Computed values

ordered Y<sub>3</sub>Sc<sub>0.5</sub>Ga<sub>0.5</sub>N<sub>4</sub> (R-3m) by PBEsol → formation enthalpy -1.65 eV atom⁻¹
intermetallic GdLiAl<sub>3</sub> (I4mm) by MACE-MPA-0 (machine-learned potential) → formation enthalpy -0.27 eV atom⁻¹